Calculated properties

Crystal & Space group & Case & Functional & Total spin moment m_s of the cell [Bohr magnetons] & Maximum local spin moment [Bohr magnetons] \\
\hline
tetragonal scheelite BiVO4 & I41/a & Te substituting for V, 1 in 4 & r2SCAN+D3(BJ)-ATM & 1 & 0.204 \\